First-principles data

compound	symmetry	theory	result
PdTe2	P-3m1	mBEEF	density of states within about 0.4 eV of the Fermi level 0.446 states/eV per atom
monoclinic Na2AlBS4	C2, no. 5	HSE06+BSE	binding energy of the lowest direct exciton 0.648 eV; reflectance at 589 nm 15.73 %; refractive index at 589 nm 2.315